Computed values

Calculations on the reaction Ta(NMe2)5 → Ta(NMe2)4* + NMe2* (Ta(NMe2)5 = pentakis(dimethylamido)tantalum) at a full inhibitor layer of aniline (bound by aniline → C6H6N* + ½ H2; 2.0 per nm²), less one molecule per cell, on bare W(110) surface (1.48 nm² surface unit cell) with r2SCAN+rVV10 yield a r‡(Ta–N) for the reacting atoms of 3.34 Å and a r‡(N–W) for the reacting atoms of 2.13 Å.